Computed values

## GeO, sheet
r²SCAN+rVV10 results
E_vac − E_VBM: 6.15 eV